r²SCAN run on Cs2MoI6 [P-3m1], with the lattice vectors of Cs2UI6 finished: density of states within about 0.2 eV of the Fermi level = 0.555 states/eV per atom, spin polarisation near the Fermi level = 96.21 %, largest spin moment on one atom = 1.945 μB
r²SCAN run on Rb2WBr6 [Fm-3m] finished: density of states within about 0.2 eV of the Fermi level = 1.229 states/eV per atom
r²SCAN run on Sr2CuO2Cl2 [I4/mmm], with the lattice vectors of Ca2CuO2Cl2 finished: density of states within about 0.2 eV of the Fermi level = 0.109 states/eV per atom
r²SCAN run on Nb3W2Mo3 [Immm], (001) biaxial strain, ε = +2% finished: density of states within about 0.2 eV of the Fermi level = 0.465 states/eV per atom, energy relative to the unstrained cell = 15.46 meV/atom, mean in-plane stress, positive in tension = 7.143 GPa
MVS run on Ga5N3Sb2 [R3m] finished: density of states within about 0.2 eV of the Fermi level = 0.184 states/eV per atom
HSE06 run on Sc4FeZn3 [P4/mmm] finished: density of states within about 0.2 eV of the Fermi level = 0.501 states/eV per atom
SOGGA run on Ta2SnSe4 [Imm2], (100) biaxial strain, ε = +2.4% finished: density of states within about 0.2 eV of the Fermi level = 0.382 states/eV per atom
vdW-DF-cx run on Zr2Ag2Mg3Sn [Fmmm] finished: density of states within about 0.2 eV of the Fermi level = 0.621 states/eV per atom
MS0 run on D022 NbPd3 [I4/mmm], +3% biaxial strain in the (110) plane finished: density of states within about 0.2 eV of the Fermi level = 0.455 states/eV per atom, mean Fermi velocity = 4.590 10⁵ m/s
HSE06 run on SmRhP [I41md] finished: density of states within about 0.2 eV of the Fermi level = 0.403 states/eV per atom, spin polarisation near the Fermi level = 9.10 %, largest spin moment on one atom = 5.145 μB
rev-vdW-DF2 run on CoPd2PtTe6 [R-3], at 1 GPa finished: density of states within about 0.2 eV of the Fermi level = 0.492 states/eV per atom
HSE06 run on Mn2Co4AlSn [R-3m] finished: density of states within about 0.2 eV of the Fermi level = 0.428 states/eV per atom, spin polarisation near the Fermi level = -40.69 %, largest spin moment on one atom = 3.971 μB